Simulation summary

At the MACE-MPA-0 (machine-learned potential) level, orthorhombic MgInSc<sub>2</sub>Ni (Cmcm, No. 63) shows an elastic Debye temperature θ<sub>D</sub> of 306.5 K.
At the PET-OMAD-S (machine-learned potential) level, Ga2Si2O7 (C2/m) shows an elastic Debye temperature θ<sub>D</sub> of 568.7 K.
At the GGA-PBEsol level, tetragonal Ca<sub>4</sub>GeSe<sub>5</sub> (I4, No. 79) shows an elastic Debye temperature θ<sub>D</sub> of 316.6 K.
According to HSE06 hybrid DFT, Pt2NiAl (P4/mmm) has an elastic Debye temperature θ<sub>D</sub> of 337.1 K.